DFT results

L10 TiIr was studied in DFT-r2SCAN (remark: has imaginary modes; without LO-TO splitting), where its top zone-centre optical mode equals 199 cm^-1. MgCdSe2 [No. 115] was studied in r²SCAN+rVV10 (remark: without LO-TO splitting), where its top zone-centre optical mode equals 288 cm^-1. Within r²SCAN+U, BaTaV2O8 [No. 1] (remark: without LO-TO splitting) is found to have a top zone-centre optical mode of 972 cm^-1. HgSnSe [No. 67] was studied in r²SCAN+rVV10 (remark: has imaginary modes; without LO-TO splitting), where its top zone-centre optical mode equals 146 cm^-1.